DFT results

When a Ga atom (neighbours O at 1.83, 1.85 and 1.87 Å; nearest metal Zn at 2.68 Å; 1.53 Å from the defect) with the most spin in its sphere at an O vacancy (charge +1; the missing O was bonded to 1 Ga and 3 Zn; nearest metals Ga at 1.5 Å, Zn at 1.9 Å, Zn at 2.2 Å, Zn at 2.3 Å and Zn at 3.4 Å) in amorphous Ga-Zn oxide (Ga:Zn = 1:5) is calculated with HSE06 on r2SCAN geometries (remark: not checked against measurements; a learned potential made the glass; this method's Ga and In couplings were 30 to 70% too small in two measured radicals; the isotropic part lacks core polarization; this form is never the stable one in HSE06), the a_iso for ⁶⁹Ga is 1102 MHz, the smallest-magnitude principal value of the ⁶⁹Ga hyperfine tensor is 1029 MHz, the intermediate-magnitude principal value of the ⁶⁹Ga hyperfine tensor is 1034 MHz and the largest-magnitude principal value of the ⁶⁹Ga hyperfine tensor is 1245 MHz.
We ran r2SCAN on a Ga atom (neighbours O at 1.84, 1.85, 1.85 and 1.88 Å; nearest metal Zn at 2.92 Å; 2.62 Å from the defect) at interstitial H (charge 0; as H on metal; nearest metals Zn at 1.7 Å, Ga at 2.1 Å, Ga at 2.6 Å, In at 2.9 Å and In at 3.3 Å) in amorphous InGaZnO4 (cooled at 3 K/ps) (remark: a learned potential made the glass; the structure isn't a minimum in HSE06; this method's Ga and In couplings were 30 to 70% too small in two measured radicals; the isotropic part lacks core polarization; this form is never the stable one in HSE06) and found that its a_iso for ⁶⁹Ga is -30.2 MHz, its smallest-magnitude principal value of the ⁶⁹Ga hyperfine tensor is -29.3 MHz, its intermediate-magnitude principal value of the ⁶⁹Ga hyperfine tensor is -30.5 MHz and its largest-magnitude principal value of the ⁶⁹Ga hyperfine tensor is -30.7 MHz.
When a Ga atom (neighbours O at 1.82, 1.84, 1.85 and 1.85 Å; nearest metal Ga at 3.09 Å; 3.67 Å from the defect) at an O vacancy holding one H (charge 0; as H on metal; the missing O was bonded to 3 Ga; nearest metals Ga at 1.6 Å, Ga at 1.8 Å, Ga at 2.3 Å, Ga at 3.4 Å and Ga at 3.5 Å) in amorphous Ga-Zn oxide (Ga:Zn = 5:1) is calculated with r2SCAN (remark: not checked against measurements; a learned potential made the glass; this method's Ga and In couplings were 30 to 70% too small in two measured radicals; the isotropic part lacks core polarization; this form is never the stable one in HSE06), the a_iso for ⁶⁹Ga is 56.2 MHz, the smallest-magnitude principal value of the ⁶⁹Ga hyperfine tensor is 53.6 MHz, the intermediate-magnitude principal value of the ⁶⁹Ga hyperfine tensor is 53.8 MHz and the largest-magnitude principal value of the ⁶⁹Ga hyperfine tensor is 61.1 MHz.
We ran r2SCAN on a Ga atom (neighbours O at 1.89, 1.90, 2.00, 2.01 and 2.06 Å; nearest metal Ga at 2.96 Å; 2.02 Å from the defect) at an O vacancy (charge +1; the missing O was bonded to 3 Ga; nearest metals Ga at 1.7 Å, Ga at 1.9 Å, Ga at 2.0 Å, Ga at 3.1 Å and Ga at 3.4 Å) in amorphous Ga2O3 (remark: not checked against measurements; a learned potential made the glass; this method's Ga and In couplings were 30 to 70% too small in two measured radicals; the isotropic part lacks core polarization; this form is never the stable one in HSE06) and found that its a_iso for ⁶⁹Ga is 141 MHz, its smallest-magnitude principal value of the ⁶⁹Ga hyperfine tensor is 133 MHz, its intermediate-magnitude principal value of the ⁶⁹Ga hyperfine tensor is 134 MHz and its largest-magnitude principal value of the ⁶⁹Ga hyperfine tensor is 155 MHz.
When a Ga atom (neighbours O at 1.83, 1.84 and 1.93 Å; H at 1.63 Å; nearest metal In at 2.93 Å; 1.63 Å from the defect) at an O vacancy holding one H (charge 0; as H on metal; the missing O was bonded to 1 In and 2 Ga; nearest metals In at 1.9 Å, Ga at 2.0 Å, Ga at 2.3 Å, Ga at 3.2 Å and Ga at 3.6 Å) in amorphous In-Ga oxide (In:Ga = 1:5) is calculated with r2SCAN (remark: not checked against measurements; a learned potential made the glass; this method's Ga and In couplings were 30 to 70% too small in two measured radicals; the isotropic part lacks core polarization; this form is never the stable one in HSE06), the a_iso for ⁶⁹Ga is 467 MHz, the smallest-magnitude principal value of the ⁶⁹Ga hyperfine tensor is 440 MHz, the intermediate-magnitude principal value of the ⁶⁹Ga hyperfine tensor is 441 MHz and the largest-magnitude principal value of the ⁶⁹Ga hyperfine tensor is 521 MHz.
We ran LAK on r2SCAN geometries on a Ga atom (neighbours O at 1.84, 1.88, 1.90, 2.09 and 2.10 Å; nearest metal Zn at 3.04 Å; 4.66 Å from the defect) at an O vacancy holding one H (charge 0; as H on metal; the missing O was bonded to 1 In and 2 Ga; nearest metals Ga at 1.6 Å, Ga at 1.9 Å, In at 2.5 Å, Zn at 3.3 Å and In at 3.5 Å) in In-Ga-Zn oxide (amorphous, 1:3:2 metal atomic ratio) (remark: not checked against measurements; a learned potential made the glass; it may ionize in a larger cell; the isotropic part lacks core polarization; this form is never the stable one in HSE06) and found that its a_iso for ⁶⁹Ga is 83.3 MHz, its smallest-magnitude principal value of the ⁶⁹Ga hyperfine tensor is 80.1 MHz, its intermediate-magnitude principal value of the ⁶⁹Ga hyperfine tensor is 80.4 MHz and its largest-magnitude principal value of the ⁶⁹Ga hyperfine tensor is 89.3 MHz.
When a Ga atom (neighbours O at 1.83, 1.84, 1.85 and 1.89 Å; nearest metal Zn at 3.00 Å; 3.2 Å from the defect) at interstitial H (charge 0; as H on metal; nearest metals Zn at 1.7 Å, Zn at 1.8 Å, Ga at 3.2 Å, Ga at 3.3 Å and Ga at 3.3 Å) in amorphous Ga-Zn oxide (Ga:Zn = 1:1) is calculated with LAK on r2SCAN geometries (remark: a learned potential made the glass; the structure isn't a minimum in HSE06; the isotropic part lacks core polarization; this form is never the stable one in HSE06), the a_iso for ⁶⁹Ga is -30.4 MHz, the smallest-magnitude principal value of the ⁶⁹Ga hyperfine tensor is -29.0 MHz, the intermediate-magnitude principal value of the ⁶⁹Ga hyperfine tensor is -30.7 MHz and the largest-magnitude principal value of the ⁶⁹Ga hyperfine tensor is -31.4 MHz.